Crystal & Symmetry & System & measured & Method & Result \\
\hline
InGaAsSb(11-20) surface & R3m & 4.4 Å thick film & - & GGA-PBE & surface energy 0.26 J/m² \\
EuGeN2 & P3m1 & - & - & PET-OMat-S (machine-learned potential) & formation energy -0.33 eV per atom \\
scandium thallium selenide ScTlSe2 & R-3m & (11-20) slab, 5.9 Å thick film & - & GGA-PBEsol & electron affinity 3.88 eV \\
Cu2ClBr & P2_13 & neutral Cu vacancy (next to 1 Br, 3 Cl and 1 Cu), 32-atom supercell & - & AM05 & computed widest gap near the Fermi level 0.909 eV; computed gap between filled and empty levels 0.000 eV \\
wurtzite InP & P63mc & (10-10) surface, 7.1 Å film & InP (F-43m): surface energy 0.86 J/m² ((110) face, fracture surface energy) & PBE+D3 & surface energy 0.68 J/m² \\
pseudobrookite-type MgTi2O5(001) surface & - & 15.2 Å thick film & - & AM05 & electron affinity 3.83 eV \\
SnSi4Ge5 & Cm & neutral Si vacancy (site 2 of 4), 30-atom supercell & - & GGA-PBEsol & density of states within about 0.4 eV of the Fermi level 0.209 states/eV per atom \\
Zr2PtNi intermetallic & Amm2 & - & - & PET-OMat-S (machine-learned potential) & shear modulus (Hill average) 42.87 GPa; Young's modulus (Hill average) 117.5 GPa; Poisson's ratio (Hill average) 0.370; longitudinal speed of sound in a polycrystal 4.558 km/s; transverse speed of sound in a polycrystal 2.072 km/s; elastic Debye temperature 264.7 K \\